crystal & symmetry & theory & remark & result \\
\hline
BaCo$_3$Pb$_2$ & P6/mmm, no. 191 & HISS & doubtful: the cell isn't fully relaxed & elastic constant C13 37.85 GPa; elastic constant C33 99.95 GPa; elastic constant C44 18.56 GPa; highest zone-centre vibration of the computed cell 171.6 cm⁻¹; largest spin moment on one atom 2.074 μB; Poisson's ratio (Hill average) 0.437 \\
Ta$_2$MoFe & P4/mmm, no. 123 & LDA & - & elastic constant C13 163.3 GPa; elastic constant C33 446.0 GPa; elastic constant C44 63.11 GPa; largest spin moment on one atom 0.561 μB; magnetocrystalline anisotropy per volume (positive for an easy axis) 0.395 MJ/m³; orbital moment of the most magnetic element 0.031 μB \\